[non-spin-polarized r2SCAN+rVV10//rev-vdW-DF2 in VASP] reaction NH2NH* → NH2* + NH* on β-Mo2N(001) (remark: the same calculation in rev-vdW-DF2 missed its lab check; these minima needn't be the lowest): forward barrier height from the neighbouring reactant-side minimum to the transition state = 0.664 eV, reverse activation barrier from the local minimum immediately after the transition state = 1.848 eV
[rev-vdW-DF2] CH₃ coadsorbed with acac on Rh(111) (acac preadsorbed at 1.3 nm⁻²), 1.57 nm² cell, acac: acetylacetonate (remark: this method missed its lab check on clean surfaces): adsorption energy (negative values indicate binding) = -2.07 eV